Simulation summary

We ran HSE06 ΔSCF on r²SCAN geometries on a substitutional carbon impurity at the oxygen site adjacent to a substitutional hafnium impurity at the aluminum site (C_O–Hf_Al) in alpha-aluminum oxide [R-3c, No. 167] (charge -1, atom: Hf with 1 C at 1.97 Å and 5 O at 1.99 to 2.18 Å, part of the defect) (remark: such values missed their lab check, which had only other elements; the frozen core may make Hf's shifts 10 to 20% too large) and found that its Hf 4f binding energy minus that of hafnium substituting for aluminum in charge state +1 is -2.99 eV. We ran r²SCAN ΔSCF on HSE06 geometries on a Hf atom (bonded to 6 O at 1.95 to 2.33 Å; 2.2 Å from the defect's centre; 1.1 Å into the monoclinic HfO2 from the interface) at an O vacancy (charge +1; spin moment 1 μB; 0.8 Å into the monoclinic HfO2 from the interface) in a stack of monoclinic HfO2(001) on amorphous SiO2 (remark: atoms' shifts narrowly missed their lab check; one small model of the interface; the mean of any spin-split line; includes a move of the unpaired electrons, which photoemission may not show; the frozen core made Hf's shifts 21% too large in test molecules) and found that its Hf 4f CLS vs. the same atom with the defect absent is 0.16 eV.